DFT results

CrZr2S4 (space group C2/m) by r2SCAN -> field gradient Vzz (Cr) -1.02 ×10²¹ V/m², field gradient's asymmetry (Cr) 0.76, quadrupole coupling size (Cr) 3.69 MHz, highest NQR line (Cr) 2.01 MHz, field gradient Vzz (Zr) -3.25 ×10²¹ V/m², field gradient's asymmetry (Zr) 0.13
C10H22N4O10 (space group C2) by r²SCAN with spin–orbit coupling -> valence spin splitting 0.00 meV, conduction spin splitting 0.00 meV
Ca3MgNi (space group C2/m) by r2SCAN -> nearest neighbours (Ni–Ni) 2.29 Å, nearest neighbours (Ca–Ni) 2.84 Å, nearest neighbours (Mg–Mg) 3.36 Å, nearest neighbours (Ca–Mg) 3.44 Å
Ba6PSe2Cl3 (space group C2/m) by r²SCAN+rVV10 -> states at the Fermi level per eV per atom of its element (Ba 5d) 0.62, states at the Fermi level per eV per atom of its element (P 3p) 0.043, states at the Fermi level per eV per atom of its element (Se 4p) 0.029, states at the Fermi level per eV per atom of its element (Cl 3p) 0.024
Gd3ONSe2 (space group C2/m) by r2SCAN -> volume 21.4 Å³/atom
NH4K5Zn4Sn5S17 (space group I-4m2) by r²SCAN+rVV10 -> electrons per atom (filled shells, S 3p) 4.9, band centre from the valence band top (filled shells, S 3p) -1.78 eV
CaLaNi2As2 (space group P-3m1) by r2SCAN -> band centre from the Fermi level (filled shells, As 4s) -11.10 eV, electrons per atom (filled shells, As 4p) 4.2, band centre from the Fermi level (filled shells, As 4p) -3.20 eV
KLaP2S6 (space group P21/c) by r²SCAN shifted to the HSE06 gap -> refractive index at long wavelengths 2.23, electronic permittivity 4.99, refractive index at 589 nm 2.33, birefringence at long wavelengths 0.098, birefringence at 589 nm 0.109, Abbe number 18